Simulation summary

r2SCAN gives Mo_Ti in TiSi₂ (Fddd, no. 70) a Mo Bader charge of 0.22 e, a μ(Mo) of 0.0 μB, a relaxation volume of -2.8 Å³, a minimum Mo-Si distance of 2.55 Å and a minimum Mo-Ti distance of 3.20 Å. ωB97M-V//ωB97X-D3(BJ) gives gaseous ZnMe(thf) (name: methyl(tetrahydrofuran)zinc) (remark: not checked against measurements) an adiabatic ionization energy of 4.86 eV. HSE06 on r2SCAN+rVV10 geometries gives layered hexagonal (held flat) ZnO with Mg on 16.7% of the cation sites (clamped to the wurtzite phase's (0001) plane at -1% biaxial strain, one quasi-random Zn40Mg8O48 cell) (remark: not checked against measurements) an energy relative to the wz film of 332.7 meV per formula unit. r2SCAN gives an In atom (bonded to 4 O and 1 H; to 6 O without the defect; 2.00 Å from the defect) at an O vacancy holding one H (charge -1; as H on metal; the missing O was bonded to 4 In; nearest metals In at 1.7 Å, In at 2.2 Å, In at 2.3 Å, In at 2.6 Å and In at 3.7 Å) in a-InGaZnO (In:Ga:Zn = 5:1:6) (remark: not checked against measurements; a learned potential made the glass; it may ionize in a larger cell; metals trap two of the electrons, and in HSE06 such forms are almost never as stable as charge +1; without the cell's charged background, about 0.2 eV higher per unit of positive charge; with the core hole its sign may differ) an initial-state contribution to the In 1s binding energy shift from the average over In atoms in the defect-free film of 0.35 eV and an In 1s binding energy shift in the initial-state approximation, relative to the same atom without the defect of 0.28 eV.